{"formula": "WNi3", "sg": "P63/mmc", "case": "(0001) surface, 6.3 Å film", "xc": "DFT-PBEsol", "density of states N(E) averaged over approximately EF ± 0.2 eV [states/eV per atom]": 0.698}
{"formula": "IrIn2O6", "sg": "P42/mnm", "case": "(001) surface, 9.8 Å film", "xc": "DFT (LDA)", "density of states N(E) averaged over approximately EF ± 0.2 eV [states/eV per atom]": 0.754, "maximum local spin moment [Bohr magnetons]": 0.001}
{"formula": "(110) Sc3CuO surface", "sg": "Cmcm", "case": "12.5 Å film", "xc": "hybrid DFT (HSE06)", "density of states N(E) averaged over approximately EF ± 0.2 eV [states/eV per atom]": 0.547}
{"formula": "(001) Nb4SbSe8 surface", "sg": "F-43m", "case": "5.3 Å film", "xc": "DFT (r2SCAN)", "density of states N(E) averaged over approximately EF ± 0.2 eV [states/eV per atom]": 0.779}
{"formula": "ScTi4Rh5", "sg": "P4/mmm", "xc": "DFT (r2SCAN)", "density of states N(E) averaged over approximately EF ± 0.2 eV [states/eV per atom]": 0.992}
{"formula": "Hf2TaSe3Te3", "sg": "Cm", "xc": "r2SCAN+D3(BJ)-ATM+SOC", "density of states N(E) averaged over approximately EF ± 0.2 eV [states/eV per atom]": 0.377}
{"formula": "(11-20) PtAgCu2 surface", "sg": "R-3m", "case": "4.1 Å film", "xc": "DFT-PBEsol", "density of states N(E) averaged over approximately EF ± 0.2 eV [states/eV per atom]": 0.762}
{"formula": "Mg2Y2Cu", "sg": "Ibam", "xc": "HSE12", "density of states N(E) averaged over approximately EF ± 0.2 eV [states/eV per atom]": 0.512}
{"formula": "CoAuIn3", "sg": "P3m1", "case": "(11-20) surface, 6.7 Å film", "xc": "BEEF-vdW", "density of states N(E) averaged over approximately EF ± 0.2 eV [states/eV per atom]": 0.677}
{"formula": "Fe10Si", "case": "(100) film, about 10 Å thick, with Ni for the outermost Fe", "xc": "optB88-vdW", "density of states N(E) averaged over approximately EF ± 0.2 eV [states/eV per atom]": 0.985, "spin polarization near EF [%]": -26.40, "maximum local spin moment [Bohr magnetons]": 2.810}
{"formula": "(001) TaIr surface", "sg": "I4_1/amd", "case": "10.4 Å film", "xc": "hybrid DFT (HSE06)", "density of states N(E) averaged over approximately EF ± 0.2 eV [states/eV per atom]": 0.528}
{"formula": "CuP4", "sg": "P21/c", "case": "(010) surface, 7.3 Å film", "xc": "DFT-PBEsol", "density of states N(E) averaged over approximately EF ± 0.2 eV [states/eV per atom]": 0.329}